Formula & Symmetry & Theory & Result \\
\hline
ordered Sr$_2$Mo$_{0.5}$W$_{0.5}$O$_4$ & Cmmm & DFT (r2SCAN) & mean W–neighbor distance (6 nearest neighbors) 1.969 angstrom \\
Ti₈NbWN₁₀ & Cmmm, #65 & DFT (r2SCAN) & mean W–neighbor distance (6 nearest neighbors) 2.147 angstrom \\
Mn$_3$WFe$_2$B$_4$ & Amm2 & DFT (PBEsol) & mean W–neighbor distance (6 nearest neighbors) 2.284 angstrom \\
Ta3WN4 & C2 & DFT (r2SCAN) & mean W–neighbor distance (6 nearest neighbors) 2.220 angstrom; mean Ta–neighbor distance (6 nearest neighbors) 2.217 angstrom \\